Within r2SCAN, a Pd_Ir center in face-centered cubic Ir (substituted fraction x = 1/27) is found to have a density of states within about 0.4 eV of the Fermi level of 0.903 states/eV per atom. Within PBE, Si substituting for N in NaNO3 (R32) (1 in 9) is found to have a lattice constant a of 5.176 Å, a lattice constant c of 8.992 Å, a mean distance from the doped site to its 3 nearest neighbours of 1.576 Å and a change in volume per atom of 2.498 %.